{"compound": "pristine AlN(10-10) surface", "system": "etch step *NH2 + *NH → *N + NH3(g) (NH3 forming from NH2 and a neighbouring NH; once the site has reacted with 3 HF), 0.93 nm² supercell", "method": "r2SCAN+rVV10", "N-H separation at the saddle point (bond formed in the reaction) [Å]": 1.28, "r(N-H) at the TS, bond broken [Å]": 1.57, "N-Al interatomic distance at the saddle point, shorter of two bonds the reaction breaks [Å]": 2.01, "N-Al interatomic distance at the saddle point, longer of two bonds the reaction breaks [Å]": 2.30, "lower bound on the imaginary frequency of the transition state [cm-1]": 1292}
{"compound": "clean Ru(0001)", "system": "reaction toluidine → C7H8N* + H* (by N-H scission; toluidine = p-toluidine), surface cell area 1.01 nm²", "method": "r2SCAN+rVV10", "dTS(N–H) of the bond cleaved in the reaction [Å]": 1.45, "lower bound on the imaginary frequency of the transition state [cm-1]": 1332}
{"compound": "clean GaN(10-10)", "system": "etch step *NH + HBr(g) → Br (on 1 Ga) + *NH-H (HBr splitting its H-Br bond; once the site has reacted with 1 HBr), cell area 0.99 nm²", "method": "r2SCAN+rVV10", "N-H distance at the transition state (a bond that the reaction forms) [Å]": 1.57, "scissile Br–H bond length in the transition structure [Å]": 1.57, "lower bound on the imaginary frequency of the transition state [cm-1]": 457}
{"compound": "pristine TiN(100) surface", "system": "etch step *NH + HBr(g) → Br (on 1 Ti) + *NH-H (HBr splitting its H-Br bond; once the site has reacted with 1 HBr), 1.16 nm² supercell", "method": "r2SCAN+rVV10", "N-H separation at the saddle point (bond formed in the reaction) [Å]": 1.58, "r(Br-H) at the TS, bond broken [Å]": 1.58, "lower bound on the imaginary frequency of the transition state [cm-1]": 368}